hybrid DFT (HSE06) gives Cs4 Cu1 Rb1 Sb2 [No. 166] an a of 6.474 Å, a c of 29.65 Å, a crystallographic density Dx of 4.278 g/cm3, an average nearest-neighbor distance of 3.368 Å, a shortest Sb–neighbor distance in the first coordination shell of 2.519 Å and a maximum first-shell Sb–neighbour separation r_max of 2.519 Å.